According to HSE06 on r²SCAN+rVV10 geometries, a 5-layer stack of WSe2 in AbA BaB CbC BaB AbA stacking (sites lettered from the bottom, anions in capitals) (remark: not checked against measurements) has a difference in mean electrostatic potential at the atomic sites (layer 2 minus layer 1, counted from the bottom) of 8.1 mV, a difference in mean electrostatic potential at the atomic sites (layer 3 minus layer 2, counted from the bottom) of 44.4 mV, a difference in mean electrostatic potential at the atomic sites (layer 4 minus layer 3, counted from the bottom) of -44.5 mV and a difference in mean electrostatic potential at the atomic sites (layer 5 minus layer 4, counted from the bottom) of -8.1 mV.
According to optB86b-vdW, WS2 (4 ML, layer sequence AbA BcB CbC AcA) (stacking sequence read from the bottom up, capital letters denote anions) (remark: not checked against measurements) has a difference in mean electrostatic potential at the atomic sites (layer 2 minus layer 1, counted from the bottom) of -49.8 mV, a difference in mean electrostatic potential at the atomic sites (layer 3 minus layer 2, counted from the bottom) of 0.0 mV and a difference in mean electrostatic potential at the atomic sites (layer 4 minus layer 3, counted from the bottom) of 49.8 mV.
According to r²SCAN+rVV10, a 4-layer MoSe2 homostructure with AbA CaC AcA CbC interlayer registry (stacking sequence read from the bottom up, capital letters denote anions) (remark: not checked against measurements) has a difference in mean electrostatic potential at the atomic sites (layer 2 minus layer 1, counted from the bottom) of 54.5 mV, a transferred electron density Δn from layer 1 (lower) to layer 2 (upper) of -1.58 ×10¹² cm⁻², a difference in mean electrostatic potential at the atomic sites (layer 3 minus layer 2, counted from the bottom) of 0.0 mV, a transferred electron density Δn from layer 2 (lower) to layer 3 (upper) of 0.00 ×10¹² cm⁻², a difference in mean electrostatic potential at the atomic sites (layer 4 minus layer 3, counted from the bottom) of -54.5 mV and a transferred electron density Δn from layer 3 (lower) to layer 4 (upper) of 1.58 ×10¹² cm⁻².
According to HSE06 on r²SCAN+rVV10 geometries, a 5-layer stack of MoS2 in AbA BcB CaC BcB CbC stacking (stacking sequence read from the bottom up, capital letters denote anions) (remark: not checked against measurements) has a difference in mean electrostatic potential at the atomic sites (layer 2 minus layer 1, counted from the bottom) of -43.4 mV, a difference in mean electrostatic potential at the atomic sites (layer 3 minus layer 2, counted from the bottom) of -50.6 mV, a difference in mean electrostatic potential at the atomic sites (layer 4 minus layer 3, counted from the bottom) of 49.6 mV and a difference in mean electrostatic potential at the atomic sites (layer 5 minus layer 4, counted from the bottom) of -6.7 mV.
According to rev-vdW-DF2, a 4-layer stack of H-MoTe2 in AbA BcB CaC AbA stacking (stacking sequence read from the bottom up, capital letters denote anions) (remark: not checked against measurements) has a difference in mean electrostatic potential at the atomic sites (layer 2 minus layer 1, counted from the bottom) of -47.6 mV, a difference in mean electrostatic potential at the atomic sites (layer 3 minus layer 2, counted from the bottom) of -58.8 mV and a difference in mean electrostatic potential at the atomic sites (layer 4 minus layer 3, counted from the bottom) of -66.0 mV.
At the LDA level, a 6-layer stack of InSe in AbbA BccB AbbA BccB AbbA BccB stacking (stacking sequence read from the bottom up, capital letters denote anions) (remark: not checked against measurements) shows a difference in mean electrostatic potential at the atomic sites (layer 2 minus layer 1, counted from the bottom) of 4.9 mV, a difference in mean electrostatic potential at the atomic sites (layer 3 minus layer 2, counted from the bottom) of 22.8 mV, a difference in mean electrostatic potential at the atomic sites (layer 4 minus layer 3, counted from the bottom) of -18.0 mV, a difference in mean electrostatic potential at the atomic sites (layer 5 minus layer 4, counted from the bottom) of 16.3 mV and a difference in mean electrostatic potential at the atomic sites (layer 6 minus layer 5, counted from the bottom) of -39.1 mV.
At the rev-vdW-DF2 with spin-orbit coupling level, a 3-layer stack of GaS in AbbA BccB CbbC stacking (sites lettered from the bottom, anions in capitals) (remark: not checked against measurements) shows a difference in mean electrostatic potential at the atomic sites (layer 2 minus layer 1, counted from the bottom) of -9.3 mV and a difference in mean electrostatic potential at the atomic sites (layer 3 minus layer 2, counted from the bottom) of -6.8 mV.
At the optB86b-vdW level, a stack of α-In2Se3-type In2S3 (fourfold side up), α-In2Se3-type In2S3 (fourfold side down) and α-In2Se3-type In2S3 (fourfold side down) (bottom to top) in AcBbA BcCaB CaAbC stacking (stacking sequence read from the bottom up, capital letters denote anions) (remark: not checked against measurements; rough, as the gap is nearly or fully closed) shows a difference in mean electrostatic potential at the atomic sites (layer 2 minus layer 1, counted from the bottom) of 133.3 mV and a difference in mean electrostatic potential at the atomic sites (layer 3 minus layer 2, counted from the bottom) of -1159.1 mV.
At the optB86b-vdW level, a 4-layer stack of BN in Ab Ba Ac Ca stacking (stacking sequence read from the bottom up, capital letters denote anions) (remark: not checked against measurements) shows a difference in mean electrostatic potential at the atomic sites (layer 2 minus layer 1, counted from the bottom) of 25.8 mV, a difference in mean electrostatic potential at the atomic sites (layer 3 minus layer 2, counted from the bottom) of 140.7 mV and a difference in mean electrostatic potential at the atomic sites (layer 4 minus layer 3, counted from the bottom) of -19.0 mV.
According to rev-vdW-DF2, a 4-layer stack of GaSe in AbbA BccB AbbA BccB stacking (sites lettered from the bottom, anions in capitals) (remark: not checked against measurements) has a difference in mean electrostatic potential at the atomic sites (layer 2 minus layer 1, counted from the bottom) of -13.3 mV, a difference in mean electrostatic potential at the atomic sites (layer 3 minus layer 2, counted from the bottom) of 26.5 mV and a difference in mean electrostatic potential at the atomic sites (layer 4 minus layer 3, counted from the bottom) of -37.8 mV.